Computed values

PET-OMat-S (machine-learned potential) gives ordered Sr0.5Ca0.5CuCl4 (space group I422) a mean atomic volume of 24.4 A^3/atom.
LC-ωPBE predicts that Ag3 Cu1 Hg2 S4 Se4 Sn2 (space group P1) (remark: doubtful: it includes the strain energy of another functional's geometry) has a formation energy referenced to the P1 phases of Cu2HgSnS2Se2 and Ag2HgSnS2Se2 of 10.35 meV per atom.